Simulation summary

Crystal & Symmetry & System & Method & Result & observed \\
\hline
GaHf11N12 & P-62m & - & r2SCAN meta-GGA & magnetic moment 0.00 μB/atom & - \\
BCa3N3 & P4/mmm & - & r2SCAN meta-GGA & E_form -1.27 eV atom⁻¹ & - \\
Ba3AsO & Pnma & - & r2SCAN+rVV10 & density ρ 5.67 g/cm3; decomposition energy ΔEd (compound minus competing phases) 91 meV/atom; cohesive energy Ec 4.26 eV atom⁻¹; D(EF) 0.71 per eV per atom & - \\
Al2GeSe4 & P1 & - & r2SCAN+rVV10 & density ρ 4.08 g/cm3; decomposition energy ΔEd (compound minus competing phases) 90 meV/atom; cohesive energy Ec 3.88 eV atom⁻¹ & - \\
LiCl & P63mc & - & r2SCAN meta-GGA & calculated direct gap Eg^dir 6.67 eV & LiCl (rock-salt, Fm-3m): band gap 9.5 eV (approximate) \\
CdTe:Cu ([Cu] = 10^17 cm⁻³, growth temperature 700 °C, anion share 1) & - & - & r2SCAN & log10 of the hole concentration in cm⁻³ 18.36; acceptor level measured from the valence-band edge 0.109 eV; log10 of the compensating charge density in e/cm³ 14.51; chemical-potential supersaturation -0.939 eV & - \\
V & Im-3m & (110) surface & r2SCAN meta-GGA & surface energy 2.65 J/m^2 & V (bcc, Im-3m): mean surface energy 2.5 J/m² \\
taaffeite (Al8BeMg3O16) & - & - & r2SCAN meta-GGA & density ρ 3.59 g/cm3; decomposition energy ΔEd (compound minus competing phases) -4 meV/atom; cohesive energy Ec 6.22 eV atom⁻¹ & density 3.59 g/cm³ (taaffeite, single crystal, natural gem, Burma, specific gravity) \\
Fe2LaP2 & I4/mmm & - & r2SCAN meta-GGA & maximum atomic magnetic moment μ_max 2.34 μ_B; net magnetization 0.00 T; abs((N_↑ − N_↓)/(N_↑ + N_↓)) at EF 0.0 %; min(E_non-FM) − EFM -107 meV per magnetic atom & - \\
defect chalcopyrite CdGa2S4 & I-4 & - & r2SCAN+rVV10 & calculated bandgap energy 2.76 eV & band gap 3.44 eV (defect chalcopyrite, 298 K) \\
Ag2MnO6Te & P-31c & - & r2SCAN+U & density ρ 6.45 g/cm3; decomposition energy ΔEd (compound minus competing phases) -37 meV/atom & - \\
Ba2PdH & I41/amd & (100) surface & r2SCAN meta-GGA & E_vac − EF 2.18 eV & - \\
ErRu2Zr & P4/mmm & - & r2SCAN meta-GGA & volume 18.0 A^3/atom & - \\
ThPt2Si2 & P4/nmm & - & r2SCAN meta-GGA & density ρ 12.56 g/cm3; decomposition energy ΔEd (compound minus competing phases) -110 meV/atom; cohesive energy Ec 6.52 eV atom⁻¹; D(EF) 0.29 per eV per atom & - \\
NbSe2Br2 & P-1 & - & HSE06+D3 & E_form -0.86 eV atom⁻¹ & - \\
F7PbTa & P2_1 & - & r2SCAN meta-GGA & density ρ 5.36 g/cm3; decomposition energy ΔEd (compound minus competing phases) 23 meV/atom; cohesive energy Ec 5.11 eV atom⁻¹ & - \\